Task: estimate the HSE result for a Mo-on-Hf substitution (MoHf) in monoclinic HfO$_{2}$ (P2$_{1}$/c) (charge +1, spin 1/2, about C1 symmetry, nucleus: Hf with 7 O at 2.03 to 2.24 Å, 3.29 Å from the atom with the most spin) (remark: hardly checked against measurements for such a metal; the isotropic part lacks core polarization).
Answer: ¹⁷⁷Hf Fermi contact hyperfine interaction 9.05 MHz and b(¹⁷⁷Hf) in A∥ = a + 2b 0.51 MHz

Task: estimate the DD-PBE0 on HSE06 geometries result for interstitial O ($\mathrm{O_{i}}$) in monoclinic HfZrO$_{4}$ (Pc) (polar orthorhombic phase, Hf and Zr in alternate (001) planes, charge -1, spin 1/2, about C1 symmetry, nucleus: Hf with 8 O at 2.05 to 2.33 Å, 4.32 Å from the atom with the most spin) (remark: this charge is never the stable one; the isotropic part lacks core polarization).
Answer: ¹⁷⁷Hf Fermi contact hyperfine interaction 9.04 MHz and b(¹⁷⁷Hf) in A∥ = a + 2b 3.88 MHz

Q: What does HSE give for a B-on-Si substitution (BSi) in tetragonal HfSiO$_{4}$ (I4$_{1}$/amd) (charge +1, spin 1, about C2v symmetry, nucleus: Hf with 8 O at 2.05 to 2.32 Å, 2.32 Å from the atom with the most spin, mean of 2 alike) (remark: a lower, rearranged state exists; the isotropic part lacks core polarization)?
A: The ¹⁷⁷Hf Fermi contact hyperfine interaction is -5.44 MHz and the b(¹⁷⁷Hf) in A∥ = a + 2b is -0.35 MHz.